DFT results

* (100) Cr2ReO6 surface in P42/mnm, 9.0 Å thin film: r²SCAN largest spin moment on one atom 2.540 μB
* (110) Al3Mn4Ta surface in P4/mmm, 4.2 Å thin film: HSE06 (remark: doubtful) density of states within about 0.2 eV of the Fermi level 0.368 states/eV per atom, spin polarisation near the Fermi level -44.71 %
* Bi2SSe2 in Cm: PET-OMat-S+D3(BJ) (machine-learned potential) bulk modulus 35 GPa
* GaPdBa in P63/mmc: LDA formation energy -0.6 eV per atom
* (101) AuZr surface in P4/mmm, 9.8 Å thin film: SCAN+rVV10 work function 4.3 eV
* (11-20) CuNiBa2 surface in R3m, 4.3 Å thin film: r²SCAN surface energy 0.5 J/m²
* Rh3Ir2 in P-1, neutral Rh vacancy (site 1 of 3), calculated in a cell of 30 atoms: PBEsol (remark: doubtful: it relaxed to a cell whose proportions differ from the given one's by over 8%) density of states within about 0.4 eV of the Fermi level 1.149 states/eV per atom
* (100) Ni5Ta surface in C2/m, 15.2 Å thin film: r²SCAN surface energy 2.6 J/m²
* Ni2Mg in Fd-3m, Mn incorporated on the Ni sublattice, substituted fraction x = 1/16: PBEsol+SOC density of states within about 0.4 eV of the Fermi level 0.866 states/eV per atom, largest spin moment on one atom 2.773 μB, largest orbital moment on one atom, in size 0.016 μB
* Ba2Sr3Au2O8 in Fmm2: PBEsol energy of mixing from Ba5Au2O8 and Sr5Au2O8 in the I4/mmm structure -0.514 meV/atom
* (11-20) GaTi4C2Se surface in P-6m2, 7.8 Å thin film: r²SCAN work function 3.5 eV
* (010) Al2CuAg2 surface in Imm2, 5.6 Å thin film: r²SCAN density of states within about 0.2 eV of the Fermi level 0.411 states/eV per atom